Formula & System & Functional & Remark & ΔE$_{B}$(O 1s) with respect to the pristine-film O average [eV] \\
\hline
amorphous InGaZnO$_{4}$ & O atom (neighbours Zn at 1.87 Å (which has 4 O), Zn at 1.87 Å (3 O), In at 2.05 Å (5 O); 2.54 Å from the defect) at an O vacancy (charge +2; the missing O was bonded to 1 In, 1 Ga and 1 Zn; nearest metals In at 2.1 Å, Zn at 2.2 Å, Ga at 2.4 Å, Zn at 2.9 Å and Zn at 3.0 Å) & r2SCAN ΔSCF & not checked against measurements; a learned potential made the glass; without the cell's charged background, about 0.2 eV higher per unit of positive charge & -0.30 \\